Computed values

HISS predicts that Na at the Ga position in beta-gallium oxide (on the Ga site with 6 O neighbours at a mean 2.00 Å, net spin 2 μB at charge +2 and 1 μB at charge +1) (remark: such values missed their lab check) has a luminescence band width at 0 K for capture of an electron by the defect with charge +2 of 0.60 eV.

HSE06 predicts that the Sb–vacancy pair in alpha-germanium (at the measured lattice, charge 0, spin 1/2, about Cs symmetry, nucleus: Ge with 4 Ge at 2.45 to 2.47 Å, 2.47 Å from the atom with the most spin) has an atomic spin population (Voronoi partitioning) of 0.045 electrons, a spin-up minus spin-down s occupation in the atom's PAW sphere of 0.002 electrons, a net p-electron spin within the atom's projector augmented-wave sphere of 0.017 electrons and an atomic d spin population ρ<sub>d</sub> (PAW sphere) of 0.003 electrons.

HSE06 gives W on Hf's site near the interface of monoclinic HfO2(001) on amorphous SiO2 (1.1 Å into the monoclinic HfO2 from interface 2, at a site bonded to 7 O) (remark: one site in one model; a metastable level; includes a wider rearrangement of the stack; this method missed its lab check) an E(0/-2) − E<sub>v</sub>, m-HfO<sub>2</sub> of 5.26 eV.

B3LYP-D4/C-PCM predicts that the Ge–Ge bond-breaking reaction of N(CH<sub>3</sub>)<sub>4</sub>⁺/OH⁻ with GeH(GeH<sub>3</sub>)<sub>2</sub>-GeH<sub>3</sub>, a cluster model for germanium, in water (3 further explicit waters, etchant at 1 mol/L, its parts already together, direct path with no adduct) (remark: this method missed its lab check; ωB97M-V's barriers for Ge and SiGe are far above those from measured etch rates) has a Gibbs energy change at 25 °C on going from the structure at the foot of the ωB97M-V barrier to the one at its top of 107.1 kJ mol⁻¹.